r2SCAN meta-GGA gives Sc2TeSe [#123] a bulk modulus B of 75 GPa. HSE06 hybrid DFT predicts that SrCaNI [P63mc] has a bulk modulus B of 49 GPa.